Calculated properties

1. VNbO5 in Cm, ε_biax = -1.2% in the (010) plane: GGA-PBEsol (remark: doubtful) cell parameter along the c axis 3.962 Å, minimum first-shell distance around V 1.591 Å
2. Ru3Sr2BaO9 in P4/mmm, uniaxial [100] strain of -3%: GGA-PBE cell parameter along the c axis 12.09 Å, volumetric mass density 6.681 g/cc, average distance from each atom to its closest neighbor 2.131 Å, minimum first-shell distance around Ba 2.795 Å
3. ZnHgSSe in P3m1, ε_biax = -3.6% in the (10-10) plane: GGA-PBEsol cell parameter along the c axis 19.49 Å, volumetric mass density 6.762 g/cc, average distance from each atom to its closest neighbor 2.427 Å, minimum first-shell distance around Se 2.411 Å, longest Se bond length in the first coordination shell 2.595 Å, out-of-plane strain normal to (10-10) 4.120 %
4. NiCu3 in I4/mmm, uniaxial [100] strain of +2%: r²SCAN cell parameter along the c axis 6.902 Å, volumetric mass density 9.230 g/cc, average distance from each atom to its closest neighbor 2.481 Å, minimum first-shell distance around Cu 2.481 Å, longest Cu bond length in the first coordination shell 2.550 Å, mean transverse strain ε_trans -0.775 %